First-principles data

We ran r²SCAN on vanadyl arsenate [P1, triclinic] and found that its elastic shear modulus is 7 GPa and its E is 15 GPa.
We ran r²SCAN on NiAlSi2P4 [I-42m] and found that its atomic volume is 17.9 Å³ per atom.